First-principles data

Co3Al2Fe (space group P-3m1) was studied in DFT (PBEsol), where its calculated density equals 7.048 g/cm^3, its average nearest-neighbor distance equals 2.426 Å, its length of lattice vector a equals 3.987 Å, its c-axis lattice parameter equals 4.904 Å, its average distance from Fe to its 8 nearest neighbors equals 2.441 Å and its average distance from Al to its 8 nearest neighbors equals 2.447 Å. Within DFT (r2SCAN), Hf7TiC5 (space group Cm) is found to have a calculated density of 11.70 g/cm^3, an average nearest-neighbor distance of 2.220 Å, a length of lattice vector a of 11.13 Å, a b-axis length of 6.521 Å, a c-axis lattice parameter of 6.523 Å and a conventional-cell β of 125.5 degrees.